Calculated properties

compound	space group	method	effective mass of electrons [m0]
BaSr2S3	Immm	r2SCAN meta-GGA	0.51
rhombohedral potassium hexafluoroiodate(V) (KIF6)	#148	r2SCAN+D3(BJ)-ATM	2.51
ZnCd4S2Te3	R3m	EV93	0.14
rhombohedral Al2Ga3P2Sb3	#160	r2SCAN meta-GGA	0.19